Calculations on ZrAl$_8$B$_{18}$ (#166) (distant dopant pair) with optB88-vdW yield a density of states within about 0.4 eV of the Fermi level of 0.133 states/eV per atom.
Calculations on YPt$_9$Ga$_2$ (#123) with r²SCAN yield a density of states within about 0.4 eV of the Fermi level of 0.546 states/eV per atom.
Calculations on the point defect N$_{\mathrm{S}}$ (site 3 of 3) in Ta$_2$WS$_5$Se (#8) (substitution level 1/20) with HSE06+D3(BJ) yield a density of states within about 0.4 eV of the Fermi level of 0.286 states/eV per atom.
With rVV10, we obtain for the point defect Sb$_{\mathrm{W}}$ (site 2 of 2) in W$_2$MoVSe$_8$ (#25) (substitution level 1/4) a density of states within about 0.4 eV of the Fermi level of 0.512 states/eV per atom.
Calculations on the point defect As$_{\mathrm{P}}$ in HfFeP (#62) (substitution level 1/8) with GGA-PBEsol yield a density of states within about 0.4 eV of the Fermi level of 0.675 states/eV per atom.
Calculations on a neutral lanthanum vacancy (V_La) (next to 1 Ir and 2 Pt) in monoclinic La8RuIrPt2 (P2/m, no. 10) (24-atom host supercell) with r²SCAN yield a density of states within about 0.4 eV of the Fermi level of 0.892 states/eV per atom.
With HSE, we obtain for Ni2MnFe (P4/mmm) a density of states within about 0.4 eV of the Fermi level of 0.449 states/eV per atom, a spin polarisation near the Fermi level of -55.25 % and a largest spin moment on one atom of 3.726 μB.
With r²SCAN, we obtain for Lu substituting for Sc in ScRuGa5 (P4/mmm) (1 in 4) a density of states within about 0.4 eV of the Fermi level of 0.343 states/eV per atom.
With r²SCAN, we obtain for vanadium on the niobium site (site 2 of 2) in Nb$_3$SnS$_6$ (#182) (substitution level 1/12) a density of states within about 0.4 eV of the Fermi level of 0.336 states/eV per atom.
Calculations on the point defect Cd$_{\mathrm{Zn}}$ in Y$_2$ZnAl (#38) (substitution level 1/6) with optPBE-vdW yield a density of states within about 0.4 eV of the Fermi level of 1.027 states/eV per atom.
Calculations on the neutral point defect V$_{\mathrm{Te}}$ in PdTe (#160) (supercell of 30 atoms) with GGA-PBEsol yield a density of states within about 0.4 eV of the Fermi level of 0.457 states/eV per atom.
Calculations on the point defect Zr$_{\mathrm{Sc}}$ (site 1 of 2) in Sc$_3$Te$_4$ (#65) (substitution level 1/12) with GGA-PBEsol yield a density of states within about 0.4 eV of the Fermi level of 0.404 states/eV per atom.
With HSE, we obtain for the neutral point defect O$_{\mathrm{i}}$ in Ta$_4$NbMo$_3$ (#47) (supercell of 32 atoms) a density of states within about 0.4 eV of the Fermi level of 0.652 states/eV per atom.
With WC, we obtain for L12 Ni$_3$Ge (#221) a density of states within about 0.4 eV of the Fermi level of 0.704 states/eV per atom.
With r²SCAN, we obtain for YPdZn (#157) a density of states within about 0.4 eV of the Fermi level of 0.623 states/eV per atom.
In the lab, MnAl (τ, P4/mmm) shows an ordered moment of 1.94 μB (for Mn). With OFR2, we obtain for MnAl (#123) a density of states within about 0.4 eV of the Fermi level of 0.535 states/eV per atom, a spin polarisation near the Fermi level of -39.13 % and a largest spin moment on one atom of 2.452 μB.
With r²SCAN, we obtain for Co substituting for Mn in MnB (Cmcm) (1 in 12) a density of states within about 0.4 eV of the Fermi level of 0.371 states/eV per atom, a spin polarisation near the Fermi level of -0.05 %, a net spin moment of the cell of 25.09 μB and a largest spin moment on one atom of 2.432 μB.
With DFT-LDA, we obtain for Nb2CuCS2 (P3m1) a density of states within about 0.4 eV of the Fermi level of 0.282 states/eV per atom.
Calculations on the neutral point defect V$_{\mathrm{Ge}}$ in BaAu$_2$GeSn (#129) (supercell of 30 atoms) with HSE yield a density of states within about 0.4 eV of the Fermi level of 0.344 states/eV per atom.
With r2SCAN+SOC, we obtain for La6RuIr2Rh (R3) a density of states within about 0.4 eV of the Fermi level of 0.541 states/eV per atom.
With HSE, we obtain for the neutral point defect V$_{\mathrm{Pd}}$ (next to 4 Fe and 8 Pd) in WFePd$_6$ (#123) (supercell of 32 atoms) a density of states within about 0.4 eV of the Fermi level of 0.322 states/eV per atom, a spin polarisation near the Fermi level of 16.52 %, a net spin moment of the cell of 17.21 μB and a largest spin moment on one atom of 3.675 μB.
Calculations on InAl5N5As (P3m1) with SCAN yield a density of states within about 0.4 eV of the Fermi level of 0.093 states/eV per atom.
With WC, we obtain for La$_3$Cu$_4$Zn$_7$ (#12) a density of states within about 0.4 eV of the Fermi level of 0.557 states/eV per atom.
Calculations on the point defect Ti$_{\mathrm{W}}$ (site 1 of 4) in Ta$_2$W$_4$CN$_5$ (#156) (with 25% titanium) with WC yield a density of states within about 0.4 eV of the Fermi level of 0.335 states/eV per atom.